Relaxed structures from a DFT study of the reaction Si-N-H* + AlCl3 → Si-N-AlCl2* + HCl (next cycle's ligand exchange; following N-H* + SiCl4 → N-SiCl3* + HCl and then N-SiCl3* + NH3 → N-SiCl2(NH2)* + HCl and then N-SiCl2(NH2)* + NH3 → N-SiCl(NH2)2* + HCl and then N-SiCl(NH2)2* + NH3 → N-Si(NH2)3* + HCl; the grafted Si is bonded to one NH of the surface) on β-Si3N4(0001) with 6.0 NH2 and 6.0 NH per nm²

They can include metastable forms, forms that only their symmetry keeps from distorting, and reference structures, such as a clean host or a free molecule. Many lattices were held, and may come from another functional. Learned potentials proposed many of the starting structures, and made any amorphous part.

A slab (1 Al, 3 Cl, 50 H, 72 N and 46 Si atoms), relaxed in r2SCAN+rVV10 with the first 60 atoms held:
172
Lattice="13.1581 0 0 -6.5791 11.3953 0 0 0 27.5" pbc="T T F"
H 10.907 0.976 6
H 6.859 1.361 6
H 1.971 1.461 6
H 4.328 4.775 6
H 0.28 5.159 6
H 8.55 5.26 6
H -2.251 8.573 6
H 6.859 8.958 6
H 1.971 9.058 6
H 4.546 1.866 6.36
H -0.657 2.727 6.36
H 9.268 3.005 6.359
H -2.033 5.664 6.36
H 5.922 6.525 6.36
H 2.69 6.803 6.359
H 4.546 9.463 6.36
H -0.657 10.323 6.36
H -3.89 10.602 6.359
N 8.772 0 7.197
Si 10.487 0.212 7.197
Si 7.731 1.378 7.197
Si 1.52 2.207 7.197
N -0.203 2.392 7.197
N 4.609 2.426 7.197
N 8.752 2.779 7.197
N 2.193 3.798 7.197
Si 3.908 4.011 7.197
Si 1.152 5.177 7.197
Si 8.099 6.006 7.197
N -1.97 6.225 7.197
N 6.376 6.19 7.197
N 2.173 6.577 7.197
N -4.386 7.597 7.197
Si -2.672 7.809 7.197
Si 7.731 8.975 7.197
Si 1.52 9.804 7.197
N -0.203 9.989 7.197
N 4.609 10.023 7.197
N -4.406 10.375 7.197
N 4.386 0 8.649
N 10.985 1.02 8.649
N 1.97 1.372 8.649
N 6.782 1.406 8.649
Si 5.059 1.591 8.649
Si -1.152 2.42 8.649
Si 9.251 3.586 8.649
N -2.193 3.798 8.649
N 4.406 4.818 8.649
N 0.203 5.205 8.649
N 8.549 5.171 8.649
Si -1.52 5.39 8.649
Si 5.427 6.218 8.649
Si 2.672 7.384 8.649
N 4.386 7.597 8.649
N -2.173 8.617 8.649
N 1.97 8.969 8.649
N 6.782 9.003 8.649
Si 5.059 9.188 8.649
Si -1.152 10.017 8.649
Si -3.908 11.183 8.649
Si 10.489 0.202 10.101
Si 7.735 1.386 10.105
Si 1.504 2.208 10.104
N -0.222 2.389 10.098
N 4.619 2.412 10.096
N 8.759 2.79 10.094
N 2.192 3.798 10.129
Si 3.914 3.996 10.102
Si 1.159 5.189 10.102
Si 8.086 6.01 10.1
N -1.961 6.212 10.094
N 6.36 6.189 10.095
N 2.18 6.592 10.095
N -4.385 7.598 10.124
Si -2.665 7.797 10.101
Si 7.742 8.987 10.098
Si 1.504 9.802 10.106
N -0.22 9.987 10.096
N 4.619 10.013 10.089
N -4.399 10.391 10.094
N 2.192 11.392 10.133
Si 9.248 3.608 11.546
N 6.799 9.009 11.549
Si 5.082 9.182 11.539
N 4.383 0.002 11.648
N 10.976 1.007 11.558
N 1.947 1.377 11.558
N 6.798 1.412 11.56
Si 5.08 1.587 11.559
Si -1.167 2.406 11.561
N -2.192 3.802 11.648
N 4.41 4.799 11.555
N 0.217 5.222 11.556
N 8.538 5.183 11.554
Si -1.502 5.387 11.555
Si 5.414 6.204 11.554
Si 2.667 7.401 11.556
N 4.386 7.598 11.646
N -2.173 8.599 11.556
N 1.943 8.972 11.568
Si -1.171 10.006 11.552
Si -3.915 11.202 11.555
N -0.165 2.411 12.947
N 4.56 2.451 12.94
N 8.733 2.736 12.916
N 6.422 6.218 12.934
N -2.014 6.253 12.937
N 2.192 6.511 12.942
N -0.166 10.013 12.932
N 4.563 10.059 12.903
N -4.41 10.322 12.932
Si 10.46 0.222 13.019
Si 7.715 1.373 13.042
Si 1.534 2.203 13.027
Si 3.895 4.022 13.02
Si 1.143 5.156 13.019
Si 8.115 6.006 13.02
Si -2.68 7.825 13.023
Si 7.729 8.955 13.012
Si 1.525 9.81 13.034
N 8.757 0.003 13.193
N 2.19 3.795 13.174
N -4.384 7.593 13.178
H 4.126 1.821 13.617
H -0.497 3.09 13.634
H -2.399 5.617 13.634
H 2.986 6.391 13.579
H 6.061 6.862 13.637
H 4.236 9.41 13.61
H -3.675 10.312 13.639
H 9.289 2.972 13.728
H -0.591 10.55 13.68
H 1.903 7.923 14.274
N 2.105 1.383 14.433
N 4.321 4.942 14.416
N 0.143 5.09 14.425
N 8.637 5.17 14.447
N -2.235 8.711 14.437
N 1.988 8.929 14.439
N 6.727 8.947 14.429
N 10.995 0.857 14.538
N 6.844 1.483 14.511
H 6.051 2.109 14.541
H 1.763 0.449 14.615
H 11.957 1.18 14.57
H 5.296 5.139 14.591
H -0.51 5.848 14.572
H -1.252 8.825 14.642
H 6.318 9.858 14.606
H 8.137 4.322 14.686
H 10.409 1.522 15.026
H 6.719 0.69 15.125
H 2.067 1.934 15.281
H 3.839 4.694 15.27
H 0.633 4.855 15.278
H 8.672 5.774 15.261
H -2.751 8.463 15.272
H 7.224 8.653 15.266
H 4.693 8.95 15.566
H 4.345 10.565 15.614
H 8.428 0.261 15.973
Si 2.401 9.36 16.03
N 4.188 9.658 16.114
N 1.641 10.817 16.501
H 1.248 7.569 17.04
N 2.149 8.025 17.047
Cl -6.542 11.351 17.333
H 1.66 11.027 17.491
Al 5.229 9.779 17.736
Cl 6.195 7.885 17.872
H 2.531 8.034 17.983
Cl 3.877 10.17 19.323

A slab (1 Al, 3 Cl, 50 H, 72 N and 46 Si atoms), relaxed in r2SCAN+rVV10 with the first 60 atoms held:
172
Lattice="13.1581 0 0 -6.5791 11.3953 0 0 0 27.5" pbc="T T F"
H 10.907 0.976 6
H 6.859 1.361 6
H 1.971 1.461 6
H 4.328 4.775 6
H 0.28 5.159 6
H 8.55 5.26 6
H -2.251 8.573 6
H 6.859 8.958 6
H 1.971 9.058 6
H 4.546 1.866 6.36
H -0.657 2.727 6.36
H 9.268 3.005 6.359
H -2.033 5.664 6.36
H 5.922 6.525 6.36
H 2.69 6.803 6.359
H 4.546 9.463 6.36
H -0.657 10.323 6.36
H -3.89 10.602 6.359
N 8.772 0 7.197
Si 10.487 0.212 7.197
Si 7.731 1.378 7.197
Si 1.52 2.207 7.197
N -0.203 2.392 7.197
N 4.609 2.426 7.197
N 8.752 2.779 7.197
N 2.193 3.798 7.197
Si 3.908 4.011 7.197
Si 1.152 5.177 7.197
Si 8.099 6.006 7.197
N -1.97 6.225 7.197
N 6.376 6.19 7.197
N 2.173 6.577 7.197
N -4.386 7.597 7.197
Si -2.672 7.809 7.197
Si 7.731 8.975 7.197
Si 1.52 9.804 7.197
N -0.203 9.989 7.197
N 4.609 10.023 7.197
N -4.406 10.375 7.197
N 4.386 0 8.649
N 10.985 1.02 8.649
N 1.97 1.372 8.649
N 6.782 1.406 8.649
Si 5.059 1.591 8.649
Si -1.152 2.42 8.649
Si 9.251 3.586 8.649
N -2.193 3.798 8.649
N 4.406 4.818 8.649
N 0.203 5.205 8.649
N 8.549 5.171 8.649
Si -1.52 5.39 8.649
Si 5.427 6.218 8.649
Si 2.672 7.384 8.649
N 4.386 7.597 8.649
N -2.173 8.617 8.649
N 1.97 8.969 8.649
N 6.782 9.003 8.649
Si 5.059 9.188 8.649
Si -1.152 10.017 8.649
Si -3.908 11.183 8.649
Si 10.49 0.201 10.099
Si 7.737 1.386 10.102
Si 1.505 2.208 10.104
N -0.221 2.392 10.097
N 4.617 2.413 10.095
N 8.761 2.79 10.095
N 2.192 3.798 10.13
Si 3.913 3.997 10.102
Si 1.159 5.189 10.102
Si 8.086 6.009 10.1
N -1.961 6.212 10.096
N 6.36 6.189 10.095
N 2.181 6.591 10.095
N -4.384 7.598 10.128
Si -2.663 7.798 10.103
Si 7.742 8.987 10.098
Si 1.503 9.8 10.106
N -0.221 9.987 10.095
N 4.617 10.012 10.09
N -4.4 10.391 10.094
N 2.192 11.391 10.129
Si 9.245 3.607 11.549
N 6.797 9.009 11.549
Si 5.08 9.179 11.54
N 4.383 0.004 11.642
N 10.983 1.006 11.553
N 1.947 1.376 11.558
N 6.797 1.418 11.554
Si 5.079 1.589 11.558
Si -1.164 2.408 11.559
N 4.409 4.798 11.557
N 0.217 5.222 11.558
N 8.535 5.181 11.554
Si -1.503 5.389 11.559
Si 5.415 6.202 11.555
Si 2.667 7.399 11.555
N 4.386 7.596 11.646
N -2.168 8.599 11.557
N 1.939 8.967 11.569
Si -1.169 10.009 11.555
Si -3.913 11.201 11.555
N -2.193 3.801 11.653
N -0.164 2.415 12.947
N 4.576 2.453 12.942
N 8.732 2.734 12.926
N 6.422 6.22 12.936
N -2.015 6.256 12.94
N 2.197 6.51 12.945
N -0.171 10.03 12.938
N 4.564 10.054 12.91
N -4.406 10.321 12.931
Si 10.459 0.22 13.006
Si 7.71 1.366 13.029
Si 1.536 2.2 13.029
Si 3.9 4.017 13.022
Si 1.147 5.154 13.02
Si 8.115 6.008 13.019
Si -2.681 7.829 13.024
Si 7.727 8.957 13.011
Si 1.518 9.816 13.031
N 8.763 0.003 13.165
N 2.193 3.792 13.178
N -4.386 7.595 13.181
H 4.181 1.819 13.639
H -0.489 3.112 13.619
H -2.415 5.62 13.63
H 2.996 6.382 13.574
H 6.071 6.88 13.63
H 4.225 9.406 13.615
H -3.661 10.294 13.628
H -0.516 10.707 13.62
H 9.367 2.889 13.7
H 1.923 7.923 14.238
N 2.095 1.375 14.435
N 4.323 4.941 14.415
N 0.146 5.089 14.424
N 8.654 5.175 14.439
N -2.245 8.728 14.429
N 1.975 8.927 14.437
N 6.718 8.946 14.427
N 10.985 0.884 14.518
N 6.76 1.286 14.451
H 11.924 1.268 14.542
H 6.219 9.824 14.525
H 1.762 0.435 14.601
H 5.297 5.152 14.579
H -0.517 5.834 14.583
H -1.266 8.932 14.577
H 6.107 2.017 14.687
H 8.205 4.293 14.652
H 10.359 1.461 15.067
H 7.213 0.855 15.252
H 2.049 1.918 15.288
H 3.847 4.694 15.272
H 0.603 4.795 15.276
H 8.669 5.762 15.265
H -2.71 8.459 15.286
H 7.266 8.808 15.272
H 4.213 10.756 15.556
H 4.696 9.199 15.876
Si 2.381 9.313 16.037
N 4.066 9.937 16.209
N 1.465 10.646 16.606
H 1.719 7.131 16.683
H 0.481 10.485 16.777
N 2.426 7.826 16.87
Cl 6.915 10.774 17.401
H 1.851 11.216 17.352
H 2.72 7.805 17.837
Al 4.833 10.617 17.848
Cl 10.495 1.127 18.125
Cl 4.375 9.234 19.386

A slab (1 Al, 2 Cl, 49 H, 72 N and 46 Si atoms), relaxed in r2SCAN+rVV10 with the first 60 atoms held:
170
Lattice="13.1581 0 0 -6.5791 11.3953 0 0 0 27.5" pbc="T T F"
H 10.907 0.976 6
H 6.859 1.361 6
H 1.971 1.461 6
H 4.328 4.775 6
H 0.28 5.159 6
H 8.55 5.26 6
H -2.251 8.573 6
H 6.859 8.958 6
H 1.971 9.058 6
H 4.546 1.866 6.36
H -0.657 2.727 6.36
H 9.268 3.005 6.359
H -2.033 5.664 6.36
H 5.922 6.525 6.36
H 2.69 6.803 6.359
H 4.546 9.463 6.36
H -0.657 10.323 6.36
H -3.89 10.602 6.359
N 8.772 0 7.197
Si 10.487 0.212 7.197
Si 7.731 1.378 7.197
Si 1.52 2.207 7.197
N -0.203 2.392 7.197
N 4.609 2.426 7.197
N 8.752 2.779 7.197
N 2.193 3.798 7.197
Si 3.908 4.011 7.197
Si 1.152 5.177 7.197
Si 8.099 6.006 7.197
N -1.97 6.225 7.197
N 6.376 6.19 7.197
N 2.173 6.577 7.197
N -4.386 7.597 7.197
Si -2.672 7.809 7.197
Si 7.731 8.975 7.197
Si 1.52 9.804 7.197
N -0.203 9.989 7.197
N 4.609 10.023 7.197
N -4.406 10.375 7.197
N 4.386 0 8.649
N 10.985 1.02 8.649
N 1.97 1.372 8.649
N 6.782 1.406 8.649
Si 5.059 1.591 8.649
Si -1.152 2.42 8.649
Si 9.251 3.586 8.649
N -2.193 3.798 8.649
N 4.406 4.818 8.649
N 0.203 5.205 8.649
N 8.549 5.171 8.649
Si -1.52 5.39 8.649
Si 5.427 6.218 8.649
Si 2.672 7.384 8.649
N 4.386 7.597 8.649
N -2.173 8.617 8.649
N 1.97 8.969 8.649
N 6.782 9.003 8.649
Si 5.059 9.188 8.649
Si -1.152 10.017 8.649
Si -3.908 11.183 8.649
Si 10.489 0.198 10.09
Si 7.735 1.383 10.1
Si 1.508 2.209 10.102
N -0.219 2.39 10.093
N 4.618 2.415 10.094
N 8.763 2.786 10.1
N 2.194 3.799 10.127
Si 3.914 3.999 10.102
Si 1.162 5.19 10.1
Si 8.086 6.008 10.103
N -1.962 6.212 10.093
N 6.36 6.189 10.096
N 2.184 6.593 10.097
N -4.386 7.597 10.124
Si -2.666 7.798 10.1
Si 7.738 8.986 10.102
Si 1.503 9.8 10.107
N -0.22 9.99 10.091
N 4.621 10.01 10.104
N -4.403 10.39 10.093
N 2.194 11.39 10.121
N 10.979 1.012 11.544
N 6.792 1.401 11.549
Si -1.16 2.415 11.55
N -2.167 8.602 11.548
Si -1.172 10.014 11.546
N 4.377 0.007 11.636
N 1.946 1.377 11.555
Si 5.076 1.589 11.557
Si 9.246 3.605 11.556
N -2.191 3.802 11.649
N 4.408 4.802 11.556
N 0.218 5.212 11.552
N 8.542 5.182 11.558
Si -1.499 5.389 11.552
Si 5.415 6.205 11.558
Si 2.666 7.405 11.561
N 1.943 8.973 11.568
N 6.801 9.009 11.56
Si 5.085 9.184 11.567
Si -3.917 11.201 11.553
N 4.388 7.601 11.662
N -0.164 2.42 12.943
N 4.579 2.458 12.943
N 8.733 2.725 12.93
N 6.424 6.203 12.938
N -2.002 6.258 12.934
N 2.179 6.511 12.934
N -0.179 10.032 12.923
N -4.408 10.328 12.934
Si 10.434 0.201 12.961
Si 7.705 1.36 13.024
Si 1.539 2.2 13.025
Si 3.897 4.024 13.021
Si 1.146 5.153 13.016
Si 8.118 6.016 13.019
Si -2.669 7.831 13.015
Si 7.737 8.959 13.023
Si 1.504 9.799 13.043
N 4.6 10.073 12.957
N 2.179 11.389 13.138
N 2.193 3.79 13.173
N -4.369 7.595 13.16
H 4.185 1.825 13.641
H -0.458 3.151 13.598
H -2.356 5.617 13.641
H 2.937 6.453 13.616
H 6.093 6.885 13.622
H -3.663 10.311 13.631
H -0.532 10.676 13.63
H 4.337 9.469 13.736
H 9.011 3.177 13.795
H 10.67 2.052 14.296
H 1.643 7.951 14.343
N 10.976 1.084 14.433
H 11.999 1.154 14.382
N 2.085 1.372 14.435
N 4.321 4.944 14.425
N 0.141 5.075 14.419
N -2.239 8.724 14.425
N 6.781 8.841 14.445
N 6.761 1.278 14.452
N 8.631 5.191 14.454
N 1.88 8.936 14.465
H 1.749 0.43 14.585
H 5.303 5.13 14.579
H -0.489 5.85 14.576
H -1.265 8.931 14.596
H 6.116 2.023 14.671
H 6.112 9.546 14.719
H 8.067 4.448 14.845
H 8.944 5.789 15.207
H 7.282 0.961 15.263
H 2.003 1.913 15.287
H 3.863 4.649 15.278
H 0.639 4.848 15.271
H -2.733 8.478 15.272
H 7.284 8.504 15.255
H 4.473 7.963 15.669
N 4.18 8.867 16.017
Si 2.507 9.272 16.029
Al 10.404 0.746 16.27
N 2.513 10.923 16.465
Cl 9.644 2.697 16.795
H 4.772 9.166 16.782
H 0.593 8.205 16.972
N 1.6 8.227 17.055
H 1.745 11.209 17.06
Cl 12.303 0.336 17.197
H 1.871 8.124 18.023

A slab (1 Al, 2 Cl, 49 H, 72 N and 46 Si atoms), relaxed in r2SCAN+rVV10 with the first 60 atoms held:
170
Lattice="13.1581 0 0 -6.5791 11.3953 0 0 0 27.5" pbc="T T F"
H 10.907 0.976 6
H 6.859 1.361 6
H 1.971 1.461 6
H 4.328 4.775 6
H 0.28 5.159 6
H 8.55 5.26 6
H -2.251 8.573 6
H 6.859 8.958 6
H 1.971 9.058 6
H 4.546 1.866 6.36
H -0.657 2.727 6.36
H 9.268 3.005 6.359
H -2.033 5.664 6.36
H 5.922 6.525 6.36
H 2.69 6.803 6.359
H 4.546 9.463 6.36
H -0.657 10.323 6.36
H -3.89 10.602 6.359
N 8.772 0 7.197
Si 10.487 0.212 7.197
Si 7.731 1.378 7.197
Si 1.52 2.207 7.197
N -0.203 2.392 7.197
N 4.609 2.426 7.197
N 8.752 2.779 7.197
N 2.193 3.798 7.197
Si 3.908 4.011 7.197
Si 1.152 5.177 7.197
Si 8.099 6.006 7.197
N -1.97 6.225 7.197
N 6.376 6.19 7.197
N 2.173 6.577 7.197
N -4.386 7.597 7.197
Si -2.672 7.809 7.197
Si 7.731 8.975 7.197
Si 1.52 9.804 7.197
N -0.203 9.989 7.197
N 4.609 10.023 7.197
N -4.406 10.375 7.197
N 4.386 0 8.649
N 10.985 1.02 8.649
N 1.97 1.372 8.649
N 6.782 1.406 8.649
Si 5.059 1.591 8.649
Si -1.152 2.42 8.649
Si 9.251 3.586 8.649
N -2.193 3.798 8.649
N 4.406 4.818 8.649
N 0.203 5.205 8.649
N 8.549 5.171 8.649
Si -1.52 5.39 8.649
Si 5.427 6.218 8.649
Si 2.672 7.384 8.649
N 4.386 7.597 8.649
N -2.173 8.617 8.649
N 1.97 8.969 8.649
N 6.782 9.003 8.649
Si 5.059 9.188 8.649
Si -1.152 10.017 8.649
Si -3.908 11.183 8.649
Si 10.489 0.198 10.09
Si 7.736 1.384 10.1
Si 1.508 2.209 10.102
N -0.218 2.391 10.093
N 4.618 2.415 10.094
N 8.763 2.787 10.1
N 2.194 3.799 10.128
Si 3.914 3.999 10.102
Si 1.162 5.19 10.1
Si 8.087 6.008 10.103
N -1.961 6.213 10.094
N 6.36 6.189 10.096
N 2.184 6.592 10.096
N -4.386 7.597 10.124
Si -2.666 7.799 10.101
Si 7.738 8.986 10.103
Si 1.502 9.8 10.106
N -0.22 9.99 10.091
N 4.621 10.01 10.104
N -4.403 10.39 10.093
N 2.193 11.39 10.122
N 10.979 1.012 11.544
N 6.792 1.402 11.548
Si -1.161 2.414 11.548
Si -1.171 10.014 11.547
N 4.377 0.006 11.636
N 1.946 1.376 11.556
Si 5.076 1.587 11.556
Si 9.246 3.606 11.556
N -2.191 3.802 11.649
N 4.408 4.802 11.556
N 0.218 5.214 11.553
N 8.542 5.183 11.558
Si -1.5 5.389 11.552
Si 5.416 6.205 11.558
Si 2.667 7.405 11.559
N -2.166 8.601 11.551
N 1.943 8.972 11.565
N 6.801 9.01 11.561
Si 5.085 9.185 11.568
Si -3.917 11.2 11.554
N 4.388 7.601 11.662
N -0.164 2.42 12.941
N 4.576 2.455 12.942
N 8.733 2.725 12.93
N 6.424 6.205 12.938
N -2.003 6.256 12.935
N 2.183 6.508 12.935
N -0.177 10.033 12.922
N -4.408 10.328 12.936
Si 10.434 0.202 12.962
Si 7.704 1.361 13.024
Si 1.539 2.198 13.025
Si 3.898 4.021 13.019
Si 1.147 5.151 13.015
Si 8.119 6.018 13.02
Si -2.666 7.832 13.021
Si 7.736 8.959 13.025
Si 1.507 9.8 13.039
N 4.598 10.073 12.956
N 2.178 11.391 13.138
N 2.193 3.789 13.175
N -4.368 7.597 13.162
H 4.181 1.822 13.638
H -0.462 3.148 13.596
H -2.37 5.615 13.636
H 2.953 6.434 13.604
H 6.097 6.892 13.62
H -3.661 10.308 13.632
H -0.531 10.671 13.634
H 4.32 9.469 13.73
H 9.018 3.171 13.795
H 10.682 2.051 14.302
H 1.698 7.941 14.299
N 10.98 1.08 14.435
H 12.003 1.142 14.387
N 6.758 1.282 14.449
N 2.084 1.372 14.435
N 4.324 4.942 14.423
N 0.143 5.075 14.418
N -2.23 8.719 14.43
N 6.774 8.839 14.444
N 1.906 8.929 14.446
N 8.633 5.193 14.453
H 1.753 0.428 14.585
H 5.307 5.137 14.561
H -0.51 5.828 14.583
H -1.257 8.926 14.607
H 6.108 2.024 14.664
H 6.101 9.541 14.719
H 8.075 4.443 14.841
H 8.938 5.792 15.209
H 7.272 0.964 15.264
H 2.007 1.91 15.289
H 3.894 4.617 15.28
H 0.609 4.791 15.27
H -2.719 8.477 15.282
H 7.275 8.502 15.256
H 4.419 7.982 15.628
N 4.138 8.87 16.024
Si 2.463 9.302 16.03
Al 10.409 0.748 16.277
N 2.506 10.941 16.481
H 0.828 7.691 16.706
Cl 9.652 2.709 16.781
H 4.71 9.091 16.83
H 1.704 11.246 17.019
N 1.392 8.445 17.069
Cl 12.306 0.343 17.203
H 1.614 8.293 18.041

A slab (1 Al, 2 Cl, 49 H, 72 N and 46 Si atoms), relaxed in r2SCAN+rVV10 with the first 60 atoms held:
170
Lattice="13.1581 0 0 -6.5791 11.3953 0 0 0 27.5" pbc="T T F"
H 10.907 0.976 6
H 6.859 1.361 6
H 1.971 1.461 6
H 4.328 4.775 6
H 0.28 5.159 6
H 8.55 5.26 6
H -2.251 8.573 6
H 6.859 8.958 6
H 1.971 9.058 6
H 4.546 1.866 6.36
H -0.657 2.727 6.36
H 9.268 3.005 6.359
H -2.033 5.664 6.36
H 5.922 6.525 6.36
H 2.69 6.803 6.359
H 4.546 9.463 6.36
H -0.657 10.323 6.36
H -3.89 10.602 6.359
N 8.772 0 7.197
Si 10.487 0.212 7.197
Si 7.731 1.378 7.197
Si 1.52 2.207 7.197
N -0.203 2.392 7.197
N 4.609 2.426 7.197
N 8.752 2.779 7.197
N 2.193 3.798 7.197
Si 3.908 4.011 7.197
Si 1.152 5.177 7.197
Si 8.099 6.006 7.197
N -1.97 6.225 7.197
N 6.376 6.19 7.197
N 2.173 6.577 7.197
N -4.386 7.597 7.197
Si -2.672 7.809 7.197
Si 7.731 8.975 7.197
Si 1.52 9.804 7.197
N -0.203 9.989 7.197
N 4.609 10.023 7.197
N -4.406 10.375 7.197
N 4.386 0 8.649
N 10.985 1.02 8.649
N 1.97 1.372 8.649
N 6.782 1.406 8.649
Si 5.059 1.591 8.649
Si -1.152 2.42 8.649
Si 9.251 3.586 8.649
N -2.193 3.798 8.649
N 4.406 4.818 8.649
N 0.203 5.205 8.649
N 8.549 5.171 8.649
Si -1.52 5.39 8.649
Si 5.427 6.218 8.649
Si 2.672 7.384 8.649
N 4.386 7.597 8.649
N -2.173 8.617 8.649
N 1.97 8.969 8.649
N 6.782 9.003 8.649
Si 5.059 9.188 8.649
Si -1.152 10.017 8.649
Si -3.908 11.183 8.649
N 8.773 -0.001 10.127
Si 10.496 0.198 10.103
Si 7.742 1.388 10.089
Si 1.502 2.21 10.101
N -0.222 2.393 10.095
N 4.614 2.416 10.087
N 8.758 2.793 10.1
N 2.191 3.8 10.129
Si 3.911 4.003 10.101
Si 1.158 5.191 10.103
Si 8.086 6.004 10.106
N -1.962 6.21 10.097
N 6.363 6.188 10.093
N 2.182 6.59 10.094
N -4.386 7.595 10.131
Si -2.666 7.796 10.104
Si 7.737 8.984 10.102
Si 1.511 9.801 10.105
N -0.217 9.993 10.1
N 4.619 10.008 10.095
N -4.402 10.388 10.093
N 6.788 1.411 11.537
Si 5.064 1.586 11.538
N 4.376 0.002 11.64
N 10.989 0.997 11.555
N 1.949 1.379 11.552
Si -1.166 2.403 11.559
Si 9.24 3.601 11.568
N 4.418 4.8 11.553
N 0.215 5.221 11.558
N 8.53 5.175 11.564
Si -1.504 5.38 11.558
Si 5.423 6.205 11.556
Si 2.673 7.399 11.554
N 4.392 7.592 11.645
N -2.177 8.602 11.562
N 1.966 8.975 11.559
N 6.796 9.018 11.556
Si 5.075 9.181 11.558
Si -1.171 10.007 11.552
Si -3.922 11.201 11.551
N 10.96 3.793 11.655
N -0.154 2.419 12.933
N 4.548 2.446 12.925
N -2.01 6.248 12.941
N 6.427 6.217 12.939
N 2.197 6.507 12.935
N -0.157 10.025 12.923
N 4.559 10.041 12.938
N -4.408 10.321 12.933
Si 10.491 0.225 13.031
Si 7.756 1.337 12.961
Si 1.536 2.21 13.02
N 8.73 2.726 12.959
Si 3.898 4.03 13.016
Si 1.146 5.156 13.021
Si 8.12 6.004 13.035
Si -2.684 7.812 13.021
Si 7.72 8.96 13.022
Si 1.535 9.791 13.037
N 2.197 3.797 13.173
N -4.387 7.602 13.183
N 2.196 11.384 13.167
H 4.061 1.825 13.579
H 9.489 2.658 13.645
H -0.504 3.078 13.629
H -2.442 5.616 13.619
H 2.976 6.412 13.592
H 6.075 6.88 13.63
H 4.174 9.416 13.645
H -3.681 10.351 13.644
H -0.68 10.008 13.791
H 5.973 0.627 14.179
H 6.078 2.22 14.276
H 1.903 7.93 14.311
N 10.916 1.145 14.408
N 2.121 1.38 14.412
N 6.651 1.372 14.375
N 4.348 4.92 14.42
N 0.155 5.084 14.427
N 8.703 5.197 14.437
N 1.971 8.937 14.449
N 6.72 8.905 14.428
H 11.894 1.36 14.542
N -2.193 8.664 14.46
H 1.778 0.452 14.61
H 8.448 4.242 14.645
H 5.328 5.132 14.552
H -0.556 5.784 14.576
H 6.075 9.672 14.566
H -1.254 8.487 14.801
H -2.84 8.553 15.231
H 10.492 0.795 15.264
H 2.233 1.924 15.257
H 3.93 4.598 15.284
H 0.612 4.803 15.283
H 8.73 5.751 15.283
H 7.193 8.656 15.287
Si 1.872 9.456 16.095
Al 7.028 1.006 16.238
N 0.652 10.617 16.411
H 1.035 7.247 16.534
H 4.203 9.7 16.489
N 3.344 10.231 16.532
Cl 8.648 2.289 16.777
N 1.627 7.965 16.925
H -0.153 10.198 16.865
Cl 5.159 1.632 17.109
H 3.341 10.837 17.341
H 1.617 7.929 17.933
